Computed values

Within RPBE ΔSCF on r2SCAN+rVV10 geometries, a surface Mo atom (bonded to 2 O, H and 10 Mo; 1.1 Å below the adsorbate-free surface's top heavy atom; one of 2 alike) beside the adsorbed product of the step H2 → H* + H* (H2 dissociates at a bond to H) on Mo(110)-(2×1) with 0.5 ML of O in threefold hollow sites (adsorption density 0.89 nm⁻²) (remark: the product may have lower forms) is found to have a core-level Mo 3d5/2 binding energy (from the Fermi level, calibrated to one measured line) of 228.25 eV and a core-level Mo 3d5/2 binding-energy shift (relative to the substrate's own line) of 0.35 eV.